Simulation summary

compound, symmetry, case, theory, computed widest gap near the Fermi level [eV], computed gap between filled and empty levels [eV]
Zn5Se2Te3, Imm2, "neutral Te-on-Se antisite, 30-atom cell", r2SCAN meta-GGA, 1.528, 1.528